Computed values

MgGa2O4 [Fd-3m] (temperature: 300, mass of: Ga, mass: 52.0) was studied in Boltzmann equation in PET-OMat, on a structure that the potential relaxed and DFT didn't, with Ga's mass set to 52, where its average lattice thermal conductivity at room temperature from the Boltzmann transport equation (machine-learned potential, mass of one element changed) equals 18.67 W/m-K, its largest eigenvalue of the κ_l tensor at room temperature (Peierls–Boltzmann equation, machine-learned force field, mass of one species rescaled) equals 18.67 W/m-K, its Boltzmann-transport lattice thermal conductivity κ_l along the poorest-conducting direction at room temperature from a machine-learned force field after mass substitution on one element equals 18.67 W/m-K, its lattice thermal conductivity anisotropy ratio κ_max/κ_min at room temperature (BTE, machine-learned potential, one element's mass changed) equals 1.00, its mean lattice thermal conductivity κ_l at room temperature from Boltzmann transport using an ML potential, with all elements monoisotopic and one assigned a different mass equals 18.90 W/m-K and its phonon ⟨Γ/ω⟩ at room temperature (MLIP, BTE, modified mass for one element) equals 1.50 %.
LiGaGeSi2As2 [R3m] (temperature: 300, mass of: Li, mass: 23.0) was studied in Boltzmann equation in PET-MAD, on a structure that the potential relaxed and DFT didn't, with Li's mass set to 23, where its average lattice thermal conductivity at room temperature from the Boltzmann transport equation (machine-learned potential, mass of one element changed) equals 11.57 W/m-K, its largest eigenvalue of the κ_l tensor at room temperature (Peierls–Boltzmann equation, machine-learned force field, mass of one species rescaled) equals 15.15 W/m-K, its Boltzmann-transport lattice thermal conductivity κ_l along the poorest-conducting direction at room temperature from a machine-learned force field after mass substitution on one element equals 4.42 W/m-K, its lattice thermal conductivity anisotropy ratio κ_max/κ_min at room temperature (BTE, machine-learned potential, one element's mass changed) equals 3.43, its mean lattice thermal conductivity κ_l at room temperature from Boltzmann transport using an ML potential, with all elements monoisotopic and one assigned a different mass equals 12.03 W/m-K and its phonon ⟨Γ/ω⟩ at room temperature (MLIP, BTE, modified mass for one element) equals 0.96 %.
Cs3YBi2 [Ibam] (temperature: 300, mass of: Cs, mass: 85.5) was studied in Boltzmann equation in PET-MAD, on a structure that the potential relaxed and DFT didn't, with Cs's mass set to 85.5, where its average lattice thermal conductivity at room temperature from the Boltzmann transport equation (machine-learned potential, mass of one element changed) equals 0.35 W/m-K, its largest eigenvalue of the κ_l tensor at room temperature (Peierls–Boltzmann equation, machine-learned force field, mass of one species rescaled) equals 0.59 W/m-K, its Boltzmann-transport lattice thermal conductivity κ_l along the poorest-conducting direction at room temperature from a machine-learned force field after mass substitution on one element equals 0.22 W/m-K, its lattice thermal conductivity anisotropy ratio κ_max/κ_min at room temperature (BTE, machine-learned potential, one element's mass changed) equals 2.75, its mean lattice thermal conductivity κ_l at room temperature from Boltzmann transport using an ML potential, with all elements monoisotopic and one assigned a different mass equals 0.35 W/m-K and its phonon ⟨Γ/ω⟩ at room temperature (MLIP, BTE, modified mass for one element) equals 5.25 %.
ZnAlON [R3m, #160] (temperature: 300, grain: 20, mass of: Al, mass: 69.7) was studied in Boltzmann equation in PET-MAD, on a structure that the potential relaxed and DFT didn't, with Al's mass set to 69.7, where its average lattice thermal conductivity at room temperature from the Boltzmann transport equation (machine-learned potential, mass of one element changed) equals 66.79 W/m-K, its largest eigenvalue of the κ_l tensor at room temperature (Peierls–Boltzmann equation, machine-learned force field, mass of one species rescaled) equals 69.53 W/m-K, its Boltzmann-transport lattice thermal conductivity κ_l along the poorest-conducting direction at room temperature from a machine-learned force field after mass substitution on one element equals 61.33 W/m-K, its lattice thermal conductivity anisotropy ratio κ_max/κ_min at room temperature (BTE, machine-learned potential, one element's mass changed) equals 1.13, its mean lattice thermal conductivity κ_l at room temperature from Boltzmann transport using an ML potential, with all elements monoisotopic and one assigned a different mass equals 71.72 W/m-K and its phonon ⟨Γ/ω⟩ at room temperature (MLIP, BTE, modified mass for one element) equals 0.70 %.
CuAu-ordered CuAlS2 (temperature: 300, mass of: Cu, mass: 27.0) was studied in Boltzmann equation in PET-MAD, on a structure that the potential relaxed and DFT didn't, with Cu's mass set to 27, where its average lattice thermal conductivity at room temperature from the Boltzmann transport equation (machine-learned potential, mass of one element changed) equals 12.60 W/m-K, its largest eigenvalue of the κ_l tensor at room temperature (Peierls–Boltzmann equation, machine-learned force field, mass of one species rescaled) equals 13.95 W/m-K, its Boltzmann-transport lattice thermal conductivity κ_l along the poorest-conducting direction at room temperature from a machine-learned force field after mass substitution on one element equals 9.90 W/m-K, its lattice thermal conductivity anisotropy ratio κ_max/κ_min at room temperature (BTE, machine-learned potential, one element's mass changed) equals 1.41, its mean lattice thermal conductivity κ_l at room temperature from Boltzmann transport using an ML potential, with all elements monoisotopic and one assigned a different mass equals 12.66 W/m-K and its phonon ⟨Γ/ω⟩ at room temperature (MLIP, BTE, modified mass for one element) equals 2.20 %.
Gd3ScO6 [Ia-3] (temperature: 300, mass of: Sc, mass: 157.2) was studied in Boltzmann equation in PET-OMat, on a structure that the potential relaxed and DFT didn't, with Sc's mass set to 157.2, where its average lattice thermal conductivity at room temperature from the Boltzmann transport equation (machine-learned potential, mass of one element changed) equals 4.98 W/m-K, its largest eigenvalue of the κ_l tensor at room temperature (Peierls–Boltzmann equation, machine-learned force field, mass of one species rescaled) equals 4.98 W/m-K, its Boltzmann-transport lattice thermal conductivity κ_l along the poorest-conducting direction at room temperature from a machine-learned force field after mass substitution on one element equals 4.98 W/m-K, its lattice thermal conductivity anisotropy ratio κ_max/κ_min at room temperature (BTE, machine-learned potential, one element's mass changed) equals 1.00, its mean lattice thermal conductivity κ_l at room temperature from Boltzmann transport using an ML potential, with all elements monoisotopic and one assigned a different mass equals 4.99 W/m-K and its phonon ⟨Γ/ω⟩ at room temperature (MLIP, BTE, modified mass for one element) equals 3.25 %.
Within Boltzmann equation in PET-MAD, on a structure that the potential relaxed and DFT didn't, with In's mass set to 27, In2Si2O7 [Fd-3m, #227] (temperature: 300, mass of: In, mass: 27.0) is found to have an average lattice thermal conductivity at room temperature from the Boltzmann transport equation (machine-learned potential, mass of one element changed) of 5.12 W/m-K, a largest eigenvalue of the κ_l tensor at room temperature (Peierls–Boltzmann equation, machine-learned force field, mass of one species rescaled) of 5.12 W/m-K, a Boltzmann-transport lattice thermal conductivity κ_l along the poorest-conducting direction at room temperature from a machine-learned force field after mass substitution on one element of 5.12 W/m-K, a lattice thermal conductivity anisotropy ratio κ_max/κ_min at room temperature (BTE, machine-learned potential, one element's mass changed) of 1.00, a mean lattice thermal conductivity κ_l at room temperature from Boltzmann transport using an ML potential, with all elements monoisotopic and one assigned a different mass of 5.13 W/m-K and a phonon ⟨Γ/ω⟩ at room temperature (MLIP, BTE, modified mass for one element) of 3.63 %.
YGaB2O6 [R-3, #148] (temperature: 300, mass of: Y, mass: 138.9) was studied in Boltzmann equation in PET-MAD, on a structure that the potential relaxed and DFT didn't, with Y's mass set to 138.9, where its average lattice thermal conductivity at room temperature from the Boltzmann transport equation (machine-learned potential, mass of one element changed) equals 7.24 W/m-K, its largest eigenvalue of the κ_l tensor at room temperature (Peierls–Boltzmann equation, machine-learned force field, mass of one species rescaled) equals 7.81 W/m-K, its Boltzmann-transport lattice thermal conductivity κ_l along the poorest-conducting direction at room temperature from a machine-learned force field after mass substitution on one element equals 6.96 W/m-K, its lattice thermal conductivity anisotropy ratio κ_max/κ_min at room temperature (BTE, machine-learned potential, one element's mass changed) equals 1.12, its mean lattice thermal conductivity κ_l at room temperature from Boltzmann transport using an ML potential, with all elements monoisotopic and one assigned a different mass equals 7.32 W/m-K and its phonon ⟨Γ/ω⟩ at room temperature (MLIP, BTE, modified mass for one element) equals 1.94 %.
Within Boltzmann equation in PET-MAD, on a structure that the potential relaxed and DFT didn't, with Ta's mass set to 50.9, TaVO5 [Pmn21] (temperature: 300, mass of: Ta, mass: 50.9) is found to have an average lattice thermal conductivity at room temperature from the Boltzmann transport equation (machine-learned potential, mass of one element changed) of 4.35 W/m-K, a largest eigenvalue of the κ_l tensor at room temperature (Peierls–Boltzmann equation, machine-learned force field, mass of one species rescaled) of 5.97 W/m-K, a Boltzmann-transport lattice thermal conductivity κ_l along the poorest-conducting direction at room temperature from a machine-learned force field after mass substitution on one element of 2.45 W/m-K, a lattice thermal conductivity anisotropy ratio κ_max/κ_min at room temperature (BTE, machine-learned potential, one element's mass changed) of 2.44, a mean lattice thermal conductivity κ_l at room temperature from Boltzmann transport using an ML potential, with all elements monoisotopic and one assigned a different mass of 4.35 W/m-K and a phonon ⟨Γ/ω⟩ at room temperature (MLIP, BTE, modified mass for one element) of 4.10 %.
Within Boltzmann equation in PET-MAD, on a structure that the potential relaxed and DFT didn't, with Nb's mass set to 24.3, Mg2NbO2F3 [Pmn21] (temperature: 300, mass of: Nb, mass: 24.3) is found to have an average lattice thermal conductivity at room temperature from the Boltzmann transport equation (machine-learned potential, mass of one element changed) of 11.72 W/m-K, a largest eigenvalue of the κ_l tensor at room temperature (Peierls–Boltzmann equation, machine-learned force field, mass of one species rescaled) of 18.82 W/m-K, a Boltzmann-transport lattice thermal conductivity κ_l along the poorest-conducting direction at room temperature from a machine-learned force field after mass substitution on one element of 5.01 W/m-K, a lattice thermal conductivity anisotropy ratio κ_max/κ_min at room temperature (BTE, machine-learned potential, one element's mass changed) of 3.76, a mean lattice thermal conductivity κ_l at room temperature from Boltzmann transport using an ML potential, with all elements monoisotopic and one assigned a different mass of 11.86 W/m-K and a phonon ⟨Γ/ω⟩ at room temperature (MLIP, BTE, modified mass for one element) of 1.02 %.
Ba3Lu4O9 [R3, #146] (temperature: 300, mass of: Ba, mass: 35.0) was studied in Boltzmann equation in PET-MAD, on a structure that the potential relaxed and DFT didn't, with Ba's mass set to 35, where its average lattice thermal conductivity at room temperature from the Boltzmann transport equation (machine-learned potential, mass of one element changed) equals 1.68 W/m-K, its mean lattice thermal conductivity κ_l at room temperature from Boltzmann transport using an ML potential, with all elements monoisotopic and one assigned a different mass equals 1.68 W/m-K, its phonon ⟨Γ/ω⟩ at room temperature (MLIP, BTE, modified mass for one element) equals 5.41 %, its wave-like tunneling fraction of κ_L at room temperature from the Boltzmann transport equation with a machine learning potential and one element's atomic mass altered equals 36.19 %, its proportion of heat-carrying phonon scattering due to 4-phonon interactions at room temperature (Peierls-Boltzmann equation, machine-learning force field, one element assigned a different mass) equals 11.0 % and its phonon MFP at 50% κ_L accumulation at room temperature from the MLIP-based BTE with the atomic mass of one element modified equals 5.8 nm.